{"compound": "WC", "space_group": "P-6m2", "system": "F trapped at a vacancy of C, F next to 6 W and 8 C", "method": "r2SCAN", "shortest F-W interatomic distance [angstrom]": 2.29, "shortest F-C interatomic distance [angstrom]": 2.81, "F offset from the closest perfect-lattice C position (a vacancy) [angstrom]": 0.00}
{"compound": "bcc W Σ3 (111)[1-10] symmetric tilt GB with F at the boundary", "system": "interstitial solute, areal density 1.44 nm⁻²", "method": "r2SCAN", "nearest-neighbor F-W distance (shortest) [angstrom]": 2.25, "fluorine solute charge by Bader partitioning [e]": -0.82, "grain boundary expansion relative to the clean boundary, measured along the boundary normal [angstrom]": 0.07}